Calculations on Cd6ZnS2Se5 (space group R3m, No. 160) (-3.6% biaxial strain in the (0001) plane) with r²SCAN yield a strain perpendicular to the (0001) plane of 3.104 %.
Calculations on ordered HfS0.5Se1.5 (space group P3m1, No. 156) (-1% biaxial strain in the (0001) plane) with r2SCAN+D3(BJ) yield a strain perpendicular to the (0001) plane of 0.443 %.
With HSE, we obtain for Ba4CaTe5 (space group R-3m) (-1.5% biaxial strain in the (0001) plane) a strain perpendicular to the (0001) plane of 1.490 %.
With r²SCAN, we obtain for SnGe3Si10 (space group R3m, No. 160) (-2% biaxial strain in the (0001) plane) a strain perpendicular to the (0001) plane of 0.933 %.
Calculations on Y8Pd (space group P-62m, No. 189) (-2.4% biaxial strain in the (0001) plane) with r²SCAN yield a strain perpendicular to the (0001) plane of 1.922 %.
Calculations on ZnPbTi4N2 (space group P-6m2) (-0.8% biaxial strain in the (0001) plane) with r²SCAN yield a strain perpendicular to the (0001) plane of 0.727 %.
Calculations on Au4In3Sb3 (space group P3m1, No. 156) (+1% biaxial strain in the (0001) plane) with r²SCAN yield a strain perpendicular to the (0001) plane of -1.072 %.
Calculations on Ni3Co (space group P6_3/mmc, No. 194) (-1.2% biaxial strain in the (0001) plane) with GGA-PBEsol yield a strain perpendicular to the (0001) plane of 0.803 %.